Simulation summary

Formula, Symmetry, Theory, Remark, SrTaIr–BaTaIr mixing energy (P4/nmm endmembers as reference) [meV per atom]
tetragonal ordered Ba0.75Sr0.25TaIr, "I4mm, no. 107", r²SCAN-L, doubtful: it includes the strain energy of another functional's geometry, 1.623